{"formula": "Pd-Pt-Al compound Pd2Pt3Al2", "sg": "Ibam, no. 72", "case": "(011) facet", "xc": "DFT-r2SCAN", "work function φ [eV]": 4.9}
{"formula": "Ni-Sn compound Ni3Sn", "sg": "Pmmn, no. 59", "xc": "DFT-r2SCAN", "density ρ [g/cm^3]": 9.77, "energy relative to competing phases [meV per atom]": 14, "cohesive energy [eV atom⁻¹]": 4.43, "total DOS at the Fermi energy [per eV per atom]": 0.57}